Computed values

We ran r2SCAN+D3(BJ) on a free-standing 2D crystal of Hf2Pt3S7Se3 (No. 8) (1 layer) and found that its calculated energy gap is 0.98 eV.
When the (110) RhPt surface (No. 129) (7.7 Å film) is calculated with DFT-HSE06, the calculated energy gap is 0.00 eV.
When Rb5CuSb2 (No. 166) is calculated with revM06, the calculated energy gap is 2.34 eV.
When a (010)-cut slab of Zr2O (about 8 Å thick) is calculated with HISS, the calculated energy gap is 0.00 eV.